Simulation summary

compound  system  theory  remark  segregation energy from a substitutional site in bulk Cu (negative if bound) [eV]
chlorine at the Σ7 (321)[-111] symmetric tilt grain boundary in fcc copper  most compressed Cu substitutional site, solute coverage 1/0.96 nm⁻²  r2SCAN  this method missed its lab check  -1.02